Computed values

At the r²SCAN level, the interface between a-Y0.6Hf0.4O1.7 and ML MoS2 (remark: a learned potential made the glass; this method failed its lab check) shows an insulator mass density ρ of 6.639 g/cm^3 and an ion-clamped dielectric constant of the insulator of 3.904.
At the r2SCAN+rVV10 with HSE06 band edges level, R-3m Sb(01-15) on C2/c PrNbO4(22-1) (remark: this method failed a lab check: a barrier's change between two metals on one substrate; 4f levels left out) shows a barrier height ΦBn of 1.79 eV and a barrier height ΦBp of 3.44 eV.
At the r2SCAN+rVV10 level, P63/mmc Ta3AlC2(0001)/F-43m ZnSe(111)A (remark: this method failed a lab check: work of separation) shows a W_sep of 2.15 J m⁻².
At the r2SCAN+rVV10 with HSE06 band edges level, a film of Im-3m Fe(110) on C2221 Y3TaO7(110) (remark: this method failed a lab check: a barrier's change between two metals on one substrate) shows a barrier height ΦBn of 0.71 eV and a barrier height ΦBp of 4.36 eV.